{"formula": "La3BiSe3", "sg": "C2/m", "xc": "r2SCAN+D3(BJ)-ATM", "formation energy [eV per atom]": -1.94}